Computed values

Task: estimate the r²SCAN result for Ba₃HfO₅ (space group P4/ncc).
Answer: theoretical least direct gap 3.33 eV

Q: What does r2SCAN+U give for Cs₂Ni₂C₆O₁₅ (space group R3̄c)?
A: The theoretical least direct gap is 4.24 eV.

Task: estimate the r²SCAN result for Lu₂(CN₂)₃ (space group P6₃22).
Answer: theoretical least direct gap 4.50 eV

Q: What does HSE06 give for AlSiAs (space group P3m1)?
A: The theoretical least direct gap is 0.44 eV and the theoretical band gap with spin-orbit coupling is 0.07 eV.